Calculated properties

r2SCAN+rVV10 predicts that monoclinic C₄H₂N₃O₄Rb (P2₁/c, #14) has a mean on site force constant (Rb) of 35 N/m, a mean on site force constant (C) of 836 N/m, a mean on site force constant (O) of 454 N/m, a mean on site force constant (N) of 680 N/m and a mean on site force constant (H) of 194 N/m. DFT-r2SCAN predicts that monoclinic CaTa₂O₁₁P₂ (C2/c, #15) has a mean on site force constant (Ca) of 124 N/m, a mean on site force constant (Ta) of 562 N/m, a mean on site force constant (P) of 997 N/m and a mean on site force constant (O) of 326 N/m. DFT-r2SCAN predicts that Mg2SnO4 (P4122) has a mean on site force constant (Mg) of 181 N/m, a mean on site force constant (Sn) of 462 N/m and a mean on site force constant (O) of 217 N/m. r2SCAN+U gives orthorhombic MoInZnO₄ (Imma, #74) a mean on site force constant (Zn) of 136 N/m, a mean on site force constant (In) of 290 N/m, a mean on site force constant (Mo) of 364 N/m and a mean on site force constant (O) of 195 N/m. r2SCAN+U gives Ba4CoRe2O12 (R-3m) a mean on site force constant (Ba) of 103 N/m, a mean on site force constant (Co) of 132 N/m, a mean on site force constant (Re) of 744 N/m and a mean on site force constant (O) of 201 N/m. DFT-r2SCAN gives CuPt-ordered Ga2AsP (R3m) a mean on site force constant (Ga) of 162 N/m, a mean on site force constant (As) of 196 N/m and a mean on site force constant (P) of 189 N/m. DFT-r2SCAN gives orthorhombic CuFe₂Ge₂ (Pmma, #51) a mean on site force constant (Fe) of 171 N/m, a mean on site force constant (Cu) of 98 N/m and a mean on site force constant (Ge) of 131 N/m. DFT-r2SCAN gives Ba2InO3Cl (P4/nmm) a mean on site force constant (Ba) of 99 N/m, a mean on site force constant (In) of 274 N/m, a mean on site force constant (O) of 124 N/m and a mean on site force constant (Cl) of 49 N/m. DFT-r2SCAN predicts that cubic NiSeS (P2₁3, #198) has a mean on site force constant (Ni) of 99 N/m, a mean on site force constant (Se) of 158 N/m and a mean on site force constant (S) of 150 N/m. DFT-r2SCAN gives hexagonal RuB (P6̄m2, #187) a mean on site force constant (Ru) of 389 N/m and a mean on site force constant (B) of 190 N/m. DFT-r2SCAN gives rhombohedral PrKO₂ (R3̄m, #166) a mean on site force constant (K) of 44 N/m, a mean on site force constant (Pr) of 204 N/m and a mean on site force constant (O) of 107 N/m. DFT-r2SCAN predicts that monoclinic HfGd₂O₅ (C2/c, #15) has a mean on site force constant (Gd) of 241 N/m, a mean on site force constant (Hf) of 343 N/m and a mean on site force constant (O) of 176 N/m.